Computed values

| formula | system | functional | remark | result |
|---|---|---|---|---|
| MgZnO₂:Nb (space group Pmc2₁) with Nb substituting 12.5% of Zn, [Nb_Zn] = 2.6×10²¹ cm⁻³ | ordered alloy, periodic neutral dopants, undoped r2SCAN lattice parameters, site sym. m, w/o SOC | TASK on r²SCAN geometries | not checked against measurements; the host is distorted throughout the cell; another form is close in energy, and other methods may prefer it | calculated mean energy of the second-lowest majority-spin impurity band in the gap (above the valence band edge) 3.57 eV; calculated bottom of the second-lowest majority-spin impurity band in the gap (above the valence band edge) 3.55 eV; calculated top of the second-lowest majority-spin impurity band in the gap (above the valence band edge) 3.58 eV; filling of the second-lowest majority-spin impurity band in the gap 100 %; share on Nb of the second-lowest majority-spin impurity band in the gap 80 %; share on Nb's neighbors of the second-lowest majority-spin impurity band in the gap 12 % |
| InAlP2 (P-4m2) with O on 3.12% of the P sites (6.8×10²⁰ cm⁻³) | ordered alloy, periodic array of neutral dopants, at the undoped r2SCAN lattice, no spin-orbit coupling | TASK on r²SCAN geometries | not checked against measurements | calculated mean energy of the second-lowest majority-spin impurity band in the gap (above the valence band edge) 2.16 eV; calculated bottom of the second-lowest majority-spin impurity band in the gap (above the valence band edge) 2.07 eV; calculated top of the second-lowest majority-spin impurity band in the gap (above the valence band edge) 2.29 eV; filling of the second-lowest majority-spin impurity band in the gap 0.0 %; share on O of the second-lowest majority-spin impurity band in the gap 5 %; share on O's neighbors of the second-lowest majority-spin impurity band in the gap 45 % |